Computed values

M-phase (P21/c) ZrO2 (-111) film with 6 layers of metal ions and vacuum on both sides, 2 H2O on each face, 2 Gd_Zr + 1 V_O per 44 Å² cell, dopants in the subsurface cation layer | r2SCAN on r2SCAN+rVV10 geometries (remark: not checked against measurements; sensitive to the arrangement of H) | dopant-induced shift in the vacuum-level step ΔE_vac (dopant side minus far side) -0.39 eV
M-phase (P21/c) Hf0.5Zr0.5O2 (001) film with 6 layers of metal ions and vacuum on both sides, 2×1 cell with Hf and Zr in alternating planes, unpassivated surfaces, 2 Ga replacing Hf and 1 O vacancy per 53-Å² cell, dopants centrally placed | r2SCAN on r2SCAN+rVV10 geometries (remark: not checked against measurements; the doped film is only metastable; its sign can depend on which middle layer the dopants took) | change in vacuum level difference upon doping (initially higher-E_vac face minus initially lower-E_vac face) -0.24 eV
unsupported 6-cation-layer (111) slab cleaved from ferroelectric o-Hf0.5Zr0.5O2 (Pca21), polar axis c, Hf and Zr in alternate planes, with 1 × (OH⁻ added on the positive face and H⁺ added on the negative face), doped with 2 Gd for Hf and 1 O vacancy per 45 Å² cell, dopants in the outermost cation layer at the polarization's positive face | PBEsol on r2SCAN+rVV10 geometries (remark: not checked against measurements; includes a lasting rearrangement of the host; sensitive to the arrangement of H) | change in vacuum-level offset upon doping (positive-polarization face minus negative-polarization face) -0.88 eV
M-phase (P21/c) Hf0.5Zr0.5O2 (001) film with 6 layers of metal ions and vacuum on both sides, Hf and Zr in alternate planes, 2×1 cell, bare, doped with 1 La for Hf and 1 interstitial H per 53 Å² cell, dopants in the middle layers | LDA on r2SCAN+rVV10 geometries (remark: not checked against measurements; its sign can depend on which middle layer the dopants took) | change in vacuum level difference upon doping (initially higher-E_vac face minus initially lower-E_vac face) -0.22 eV